First-principles data

Within PBE0-D3(BJ) on r2SCAN+rVV10 geometries, one N2 molecule in a-Si₄O₅N₂ (remark: not checked against measurements; a learned potential made the glass) is found to have a median permeation barrier over 5 cells (highest point on the lowest-barrier path through the glass, relative to the free gas) of 1.82 eV and a median diffusion barrier over 5 cells (highest point on the lowest-barrier path through the glass, relative to the lowest-energy site) of 2.08 eV.
One triplet O2 molecule in a-SiBCN (8 at.% H, Si₂₈B₂₄N₅₄C₈H₁₀ supercell) (at one cell's bottleneck, in a ring of 7 Si, 4 B and 11 N atoms, centred 1.86 Å from the nearest atom of the undisturbed glass, closest contact O to H 2.14 Å) was studied in rev-vdW-DF2 on r2SCAN+rVV10 geometries (remark: not checked against measurements; the glass is a bond-switching model; the search can miss sites where the gas takes an electron or reacts; for the intact gas, which may also react with the glass), where its activation energy for permeation, from the gas phase to the top of the easiest path through the glass equals 0.86 eV.
One CO2 molecule in silicon oxycarbide (amorphous, 9 at% C, 0 at% H, model formula Si₄₂C₁₀O₆₄) (at one cell's bottleneck, in a ring of 6 Si, 2 C and 4 O atoms, centred 1.61 Å from the nearest atom of the undisturbed glass, closest contact O to O 2.32 Å) was studied in r2SCAN on r2SCAN+rVV10 geometries (remark: not checked against measurements; the glass is a bond-switching model; for the intact gas, which may also react with the glass), where its activation energy for permeation, from the gas phase to the top of the easiest path through the glass equals 3.35 eV and its E_TS − E_min for diffusion (TS: highest point of the easiest path through the glass, min: lowest-energy site) equals 3.60 eV.
Within r2SCAN+rVV10, one triplet O2 molecule in a-Si₂N₂O (at one cell's bottleneck, centred 1 Å from the nearest atom of the undisturbed glass, closest contact O to O 2.14 Å) (remark: not checked against measurements; a learned potential made the glass; the search can miss sites where the gas takes an electron or reacts; for the intact gas, which may also react with the glass; the gas reacts beyond the saddle; the gas is partly an ion, which semilocal DFT favours; another electronic state may be lower) is found to have an activation energy for permeation, from the gas phase to the top of the easiest path through the glass of 5.30 eV, an E_TS − E_min for diffusion (TS: highest point of the easiest path through the glass, min: lowest-energy site) of 5.34 eV and a ZPVE contribution to the permeation energy barrier of 0.06 eV.